Computed values

compound & case & theory & remark & result \\
\hline
wurtzite GaN doped with 50% Sc on the cation sites & (0001) film, biaxial strain ε = -1%, one quasi-random cation arrangement in a Ga$_{24}$Sc$_{24}$N$_{48}$ cell & r2SCAN+rVV10 & - & theoretical density 4.707 g/cm^3; effective polar phonon frequency normal to the c axis 543 1/cm; effective polar-mode frequency along the c-axis 446 1/cm \\
Li and Ti co-doped wurtzite GaN (12.5% and 25% of cation sites, respectively) & 0 GPa, Ga$_{30}$Ti$_{12}$Li$_{6}$N$_{48}$ quasirandom supercell, single configuration & r2SCAN+rVV10 & - & theoretical density 5.082 g/cm^3; effective polar phonon frequency normal to the c axis 546 1/cm; effective polar-mode frequency along the c-axis 432 1/cm \\
monoclinic (P21/c) Hf0.5Zr0.5O2 with Sr on 3.12% of the cation sites and compensating vacancies on 1.56% of the O sites & clamped to the polar phase's (001) plane at +3% biaxial strain, in its own lowest orientation, one quasi-random Zr16Hf15SrO63 cell & r2SCAN+rVV10 & - & theoretical density 7.651 g/cm^3; effective polar vibrational mode frequency 332 1/cm \\
amorphous Ir35Si65 & melt-quenched & DFT-PBEsol & a learned potential made the glass & mass density ρ 9.31 g/cm^3 \\